First-principles data

r2SCAN predicts that cleavage through a sheet of Cd on Ir sites in the (111) plane of Ir [Fm-3m] (3.91 Cd per nm² or 1 per 4 primitive cells of the plane, neutral cell, cut between atomic planes 2.22 Å apart, with Cd on the relaxed surface after cleaving) has a work function (of the face with Cd) of 4.88 eV. r2SCAN gives decohesion at a (0001) layer of indium atoms substituting for ruthenium in Ru [#194] (3.95 In per nm² or 1 per 4 primitive cells of the plane, neutral cell, cut between atomic planes 2.13 Å apart, with In on the relaxed surface after cleaving) (remark: r2SCAN probably overstates the clean faces' magnetism) a work function (of the face with In) of 4.63 eV. PBEsol gives the (553) surface plane of titanium nitride (TiN) [#225] (unreconstructed, vicinal to Ti-ended (111), second lowest-energy edge termination in PBEsol at midway chemical potentials, whose least coordinated atom is Ti with 2 neighbours, with 0.33 fewer N atoms per period than the crystal and its terraces would have) (remark: not checked against measurements) a work function of 4.14 eV. In experiments on TiN (Fm-3m), the work function is 4.6 eV. RPBE on rescaled PBEsol geometries gives the (3 3 -2) surface of MoSi2 (C11b structure, unreconstructed, vicinal to (110), lowest-energy edge termination in PBEsol at midway chemical potentials, whose least coordinated atom is Si with 5 neighbours, with 1 more Si atom per period than the crystal and its terraces would have) (remark: not checked against measurements) a work function of 4.15 eV.